ordered Sc0.8In0.2N [R-3m], +1.6% biaxial strain parallel to (0001) by GGA-PBE → average volume per atom 12.1 Å^3/atom
VNb2CN2 [P3m1] by AM05 → average DOS within approximately ±0.2 eV of the Fermi level 0.551 states/eV per atom